Simulation summary

* (001) face of silicon (2×1 structure, rest of the surface covered with H), band of the C-Si stretch of SiH2 bonded to C and Cl (mixed with the skeletal bend at C bonded to four Si; one mode per cell) at the reacting site after the step SiH2Cl2(g) → SiH2Cl* + Cl* (at the two atoms of one dimer (bare Si and bare C)), cell area 2.4 nm²: rev-vdW-DF2 (remark: the product may have lower forms) harmonic wavenumber 756 cm-1